With WC, we obtain for Sc2SbPO6 (R3m) a cell volume per atom of 14.3 Å³ per atom.
With revPBE0, we obtain for SnGe2SSe2 (Imm2) a calculated lowest direct band-gap energy E_dir of 0.757 eV.
With GW (G₀W₀@r2SCAN), we obtain for PNO2F6 (C2/m) (at a pressure of 2 GPa) a calculated E_gap of 9.70 eV.
Calculations on Ni9Mn2Hf (I4/mmm) (67% unlike-species pairs, I4/mmm ordering) with r²SCAN yield a density of states N(E) averaged over approximately EF ± 0.4 eV of 0.581 states/eV per atom, a spin polarisation of the electronic states near the Fermi level of -26.80 %, a max. atomic spin moment ms of 3.721 μB and an energy relative to the ordered P4/mmm structure of 14.66 meV per atom.